crystal, symmetry, case, functional, result
Co5 Cr1, P4/mmm, -, MACE-MPA-0 (machine-learned potential), arithmetic mean of the Voigt and Reuss shear moduli 102.1 GPa; Young's modulus (Voigt–Reuss–Hill average) 263.8 GPa; second-order elastic constant C11 375.6 GPa; second-order elastic constant C12 94.78 GPa; second-order elastic constant C13 165.3 GPa; second-order elastic constant C33 296.8 GPa
Li4 Pb1 Rh4 Si3, I4mm, -, PET-MAD-S 1.6 (machine-learned potential), arithmetic mean of the Voigt and Reuss shear moduli 34.98 GPa; Young's modulus (Voigt–Reuss–Hill average) 88.73 GPa; second-order elastic constant C11 184.2 GPa; second-order elastic constant C12 10.33 GPa; second-order elastic constant C13 27.50 GPa; second-order elastic constant C33 94.46 GPa
ordered CuGa0.5Al0.5Te2, I-42m, -, PBEsol, arithmetic mean of the Voigt and Reuss shear moduli 25.75 GPa; Young's modulus (Voigt–Reuss–Hill average) 67.17 GPa; second-order elastic constant C11 78.75 GPa; second-order elastic constant C12 46.17 GPa; second-order elastic constant C13 46.28 GPa
LaY2O4I, P4/mmm, -, PBEsol, arithmetic mean of the Voigt and Reuss shear moduli 20.94 GPa; Young's modulus (Voigt–Reuss–Hill average) 56.60 GPa; second-order elastic constant C11 174.8 GPa; second-order elastic constant C12 59.02 GPa; second-order elastic constant C13 22.05 GPa
Hf1 O4 Zn2, C2/m, -, MACE-MPA-0+D3(BJ) (machine-learned potential), "arithmetic mean of the Voigt and Reuss shear moduli 44.99 GPa; Young's modulus (Voigt–Reuss–Hill average) 117.5 GPa; Poisson's ratio (Hill) 0.305; aggregate compressional wave velocity VP 4.810 km/s; speed of sound (shear waves, polycrystal) 2.547 km/s; θD^el 362.6 K"
Rh6 Sc1 Zr1, P4/mmm, -, PET-OMat-S (machine-learned potential), arithmetic mean of the Voigt and Reuss shear moduli 94.75 GPa; Young's modulus (Voigt–Reuss–Hill average) 245.7 GPa; second-order elastic constant C11 347.5 GPa; second-order elastic constant C12 96.59 GPa; second-order elastic constant C13 160.4 GPa; second-order elastic constant C33 283.6 GPa
Al5N2As3, R3m, -, SevenNet-0 (machine-learned potential), arithmetic mean of the Voigt and Reuss shear moduli 28.70 GPa; Young's modulus (Voigt–Reuss–Hill average) 77.70 GPa; second-order elastic constant C11 109.1 GPa; second-order elastic constant C12 64.68 GPa; second-order elastic constant C13 70.53 GPa; second-order elastic constant C33 196.8 GPa
PoTeSe4, C2, -, PET-MAD-S 1.6+D3(BJ) (machine-learned potential), arithmetic mean of the Voigt and Reuss shear moduli 9.05 GPa; Young's modulus (Voigt–Reuss–Hill average) 23.64 GPa; highest Γ-point phonon frequency of the simulation cell 207.7 1/cm; TeSe2–PoSe2 mixing energy (C2 endmembers as reference) 4.358 meV/atom; Poisson's ratio (Hill) 0.306
N2 O3 Sc4, C2/m, -, PBEsol, "arithmetic mean of the Voigt and Reuss shear moduli 81.67 GPa; Young's modulus (Voigt–Reuss–Hill average) 208.1 GPa; Poisson's ratio (Hill) 0.274; aggregate compressional wave velocity VP 8.232 km/s; speed of sound (shear waves, polycrystal) 4.591 km/s"
Au1 P2, P21/c, -, PBEsol, "arithmetic mean of the Voigt and Reuss shear moduli 36.41 GPa; Young's modulus (Voigt–Reuss–Hill average) 91.62 GPa; Poisson's ratio (Hill) 0.258; aggregate compressional wave velocity VP 3.796 km/s; speed of sound (shear waves, polycrystal) 2.168 km/s"
Au1 Cs1 S1, Cmcm, -, PBEsol, "arithmetic mean of the Voigt and Reuss shear moduli 6.26 GPa; Young's modulus (Voigt–Reuss–Hill average) 16.36 GPa; Poisson's ratio (Hill) 0.307; aggregate compressional wave velocity VP 1.914 km/s; speed of sound (shear waves, polycrystal) 1.009 km/s"
Cu3 In2 O6 Sc1, C2/m, -, LDA, arithmetic mean of the Voigt and Reuss shear moduli 38.80 GPa; Young's modulus (Voigt–Reuss–Hill average) 107.2 GPa; highest Γ-point phonon frequency of the simulation cell 693.5 1/cm; CuInO2–CuScO2 mixing energy (R-3m endmembers as reference) 25.36 meV/atom; Poisson's ratio (Hill) 0.382; aggregate compressional wave velocity VP 5.800 km/s
Al3As2Sb, P3m1, -, PET-OMat-S (machine-learned potential), arithmetic mean of the Voigt and Reuss shear moduli 34.33 GPa; Young's modulus (Voigt–Reuss–Hill average) 86.22 GPa; second-order elastic constant C11 108.3 GPa; second-order elastic constant C12 34.65 GPa; second-order elastic constant C13 30.09 GPa; second-order elastic constant C33 123.4 GPa
Al5 Nb3, Fmm2, -, MACE-MPA-0 (machine-learned potential), "arithmetic mean of the Voigt and Reuss shear moduli 45.22 GPa; Young's modulus (Voigt–Reuss–Hill average) 122.9 GPa; Poisson's ratio (Hill) 0.359; aggregate compressional wave velocity VP 6.331 km/s; speed of sound (shear waves, polycrystal) 2.972 km/s; θD^el 389.1 K"
C2 Hf1 W2, R-3m, -, PET-MAD-S 1.6 (machine-learned potential), arithmetic mean of the Voigt and Reuss shear moduli 142.3 GPa; Young's modulus (Voigt–Reuss–Hill average) 363.8 GPa; second-order elastic constant C11 438.2 GPa; second-order elastic constant C12 183.3 GPa; second-order elastic constant C13 194.3 GPa; second-order elastic constant C33 441.8 GPa
Cd2Hg2ZnSe5, R3m, -, PET-OMat-S (machine-learned potential), arithmetic mean of the Voigt and Reuss shear moduli 16.17 GPa; Young's modulus (Voigt–Reuss–Hill average) 43.22 GPa; second-order elastic constant C11 68.69 GPa; second-order elastic constant C12 32.28 GPa; second-order elastic constant C13 29.36 GPa; second-order elastic constant C33 78.41 GPa
Mo2 V5, R-3m, -, PBEsol, arithmetic mean of the Voigt and Reuss shear moduli 48.88 GPa; Young's modulus (Voigt–Reuss–Hill average) 136.5 GPa; second-order elastic constant C11 282.1 GPa; second-order elastic constant C12 188.5 GPa; second-order elastic constant C13 183.1 GPa; second-order elastic constant C33 301.8 GPa
As1 Na3 Se4, I-43m, -, PET-OMAD-S+D3(BJ) (machine-learned potential), arithmetic mean of the Voigt and Reuss shear moduli 12.70 GPa; Young's modulus (Voigt–Reuss–Hill average) 32.87 GPa; second-order elastic constant C11 50.12 GPa; second-order elastic constant C12 14.94 GPa; second-order elastic constant C44 10.18 GPa; Poisson's ratio (Hill) 0.295
Al5 In1 P4 Sb2, P3m1, -, PET-MAD-S 1.6 (machine-learned potential), arithmetic mean of the Voigt and Reuss shear moduli 33.38 GPa; Young's modulus (Voigt–Reuss–Hill average) 85.75 GPa; second-order elastic constant C11 111.0 GPa; second-order elastic constant C12 42.80 GPa; second-order elastic constant C13 38.16 GPa; second-order elastic constant C33 138.2 GPa
Al1 Zn1 Zr2, Pmmm, -, SevenNet-0 (machine-learned potential), "arithmetic mean of the Voigt and Reuss shear moduli 26.98 GPa; Young's modulus (Voigt–Reuss–Hill average) 73.93 GPa; Poisson's ratio (Hill) 0.370; aggregate compressional wave velocity VP 4.671 km/s; speed of sound (shear waves, polycrystal) 2.123 km/s; θD^el 266.8 K"
Ba2 Br1 Sb1, R-3m, -, PET-OMAD-S (machine-learned potential), arithmetic mean of the Voigt and Reuss shear moduli 13.61 GPa; Young's modulus (Voigt–Reuss–Hill average) 33.92 GPa; second-order elastic constant C11 41.48 GPa; second-order elastic constant C12 14.62 GPa; second-order elastic constant C13 14.90 GPa; second-order elastic constant C33 30.31 GPa
Ge1 Pt3 Ru3 Si2, P-62m, -, PET-OMAD-S (machine-learned potential), arithmetic mean of the Voigt and Reuss shear moduli 33.82 GPa; Young's modulus (Voigt–Reuss–Hill average) 96.92 GPa; second-order elastic constant C11 294.6 GPa; second-order elastic constant C12 274.4 GPa; second-order elastic constant C13 179.1 GPa; second-order elastic constant C33 322.1 GPa
Co2 In3 Ni1, P4/mmm, -, PET-OMat-S (machine-learned potential), arithmetic mean of the Voigt and Reuss shear moduli 38.36 GPa; Young's modulus (Voigt–Reuss–Hill average) 103.6 GPa; second-order elastic constant C11 138.5 GPa; second-order elastic constant C12 99.21 GPa; second-order elastic constant C13 106.6 GPa; second-order elastic constant C33 138.3 GPa
ordered Mg0.5Zn0.5BeSe1.5S0.5, Cm, -, PET-OMat-S (machine-learned potential), arithmetic mean of the Voigt and Reuss shear moduli 32.26 GPa; Young's modulus (Voigt–Reuss–Hill average) 82.68 GPa; highest Γ-point phonon frequency of the simulation cell 511.0 1/cm; MgBe2ZnSe4–MgBe2ZnS4 mixing energy (P-42m endmembers as reference) 7.867 meV/atom; Poisson's ratio (Hill) 0.282; aggregate compressional wave velocity VP 5.241 km/s
H4 La1 Y1, P4/nmm, (2+2) SL, SevenNet-l3i5 (machine-learned potential), "arithmetic mean of the Voigt and Reuss shear moduli 26.23 GPa; Young's modulus (Voigt–Reuss–Hill average) 70.47 GPa; Poisson's ratio (Hill) 0.343; aggregate compressional wave velocity VP 4.784 km/s; speed of sound (shear waves, polycrystal) 2.337 km/s; θD^el 329.4 K"
Ba1 Cd1 O2, P3121, -, PBEsol, arithmetic mean of the Voigt and Reuss shear moduli 17.47 GPa; Young's modulus (Voigt–Reuss–Hill average) 48.66 GPa; second-order elastic constant C11 105.7 GPa; second-order elastic constant C12 74.97 GPa; second-order elastic constant C13 57.47 GPa
Nb1 O12 Yb6, R-3, -, MACE-MPA-0 (machine-learned potential), arithmetic mean of the Voigt and Reuss shear moduli 31.11 GPa; Young's modulus (Voigt–Reuss–Hill average) 82.36 GPa; second-order elastic constant C11 142.9 GPa; second-order elastic constant C12 71.35 GPa; second-order elastic constant C13 44.86 GPa; second-order elastic constant C33 107.8 GPa
Co1 H6 La1, R-3m, -, LDA, arithmetic mean of the Voigt and Reuss shear moduli 53.40 GPa; Young's modulus (Voigt–Reuss–Hill average) 131.6 GPa; second-order elastic constant C11 172.2 GPa; second-order elastic constant C12 44.61 GPa; second-order elastic constant C13 45.91 GPa
CdHg2ZnS4, R3m, -, PET-OMat-S (machine-learned potential), arithmetic mean of the Voigt and Reuss shear moduli 18.64 GPa; Young's modulus (Voigt–Reuss–Hill average) 50.10 GPa; second-order elastic constant C11 81.02 GPa; second-order elastic constant C12 38.66 GPa; second-order elastic constant C13 36.82 GPa; second-order elastic constant C33 96.04 GPa
F1 K2 O2 Rh1, P-3m1, -, SevenNet-0 (machine-learned potential), arithmetic mean of the Voigt and Reuss shear moduli 32.74 GPa; Young's modulus (Voigt–Reuss–Hill average) 85.28 GPa; second-order elastic constant C11 125.8 GPa; second-order elastic constant C12 46.30 GPa; second-order elastic constant C13 44.09 GPa; second-order elastic constant C33 127.5 GPa
NbVW2, Fm-3m, -, PET-OMAD-S (machine-learned potential), arithmetic mean of the Voigt and Reuss shear moduli 61.05 GPa; Young's modulus (Voigt–Reuss–Hill average) 167.9 GPa; second-order elastic constant C11 321.9 GPa; second-order elastic constant C12 176.5 GPa; second-order elastic constant C44 54.31 GPa; Poisson's ratio (Hill) 0.376
ordered InP0.75Sb0.25, Amm2, -, PET-MAD-S 1.6 (machine-learned potential), "arithmetic mean of the Voigt and Reuss shear moduli 25.81 GPa; Young's modulus (Voigt–Reuss–Hill average) 67.37 GPa; Poisson's ratio (Hill) 0.305; HV (empirical estimate) 3.897 GPa; aggregate compressional wave velocity VP 4.282 km/s; speed of sound (shear waves, polycrystal) 2.267 km/s"